{"formula": "CaSn2O4", "sg": "Imma", "case": "Ge_Sn (6-fold site), 1 in 8", "xc": "GGA-PBEsol", "substitution energy [eV]": 0.03}
{"formula": "YSc4Hf", "sg": "Amm2", "case": "Zr_Y, 1 in 6", "xc": "HSE06 hybrid DFT", "remark": "doubtful: it includes the strain energy of another functional's geometry", "substitution energy [eV]": -0.13}